First-principles data

[rVV10] VMoCl6 [P-31m], +2% biaxial strain in the (10-10) plane: net magnetic moment μ = 0.49 μB per atom
[DFT (LDA)] cubic Pd3Fe [Pm-3m, #221], lattice parameters set to Co3Fe values: net magnetic moment μ = 0.92 μB per atom; vs measured: unstrained Pd3Fe (Cu3Au type, Pm-3m): saturation moment per atom 1.1 μB (polycrystal, atomically ordered, extrapolated to 0 K, magnetisation)
[DFT-PBEsol] hexagonal Co4PtGe [P-6m2, #187], lattice parameters set to Co4NiGe values: net magnetic moment μ = 0.78 μB per atom
[DFT-PBEsol] tetragonal BaMn2Sb2 [I4/mmm, #139], uniaxial strain ∥ [110]: -1.2% (remark: not the ground state): net magnetic moment μ = 1.41 μB per atom
[DFT-PBEsol] cubic PrVO3 [Pm-3m, #221]: net magnetic moment μ = 0.51 μB per atom
[WC] rhombohedral CoAg [R-3m, #166], spins antiparallel between neighbouring (0001) planes: net magnetic moment μ = 0.00 μB per atom
[DFT-PBE] KMnAs [P4/nmm]: net magnetic moment μ = 0.00 μB per atom
[DFT (LDA)] monoclinic MnCoNi6 [C2/m, #12], +1% (001) biaxial strain: net magnetic moment μ = 1.03 μB per atom
[DFT-r2SCAN] rhombohedral Mn6ZrO8 [R-3m, #166]: net magnetic moment μ = 0.00 μB per atom
[PBE+U] orthorhombic Ag2NiVF7 [Imma, #74]: net magnetic moment μ = 0.00 μB per atom
[DFT-r2SCAN] cubic GdIn [Pm-3m, #221]: net magnetic moment μ = 3.74 μB per atom
[DFT-PBEsol] orthorhombic La4Mn3FeSi4 [Pmm2, #25], +1.5% (001) biaxial strain: net magnetic moment μ = 0.42 μB per atom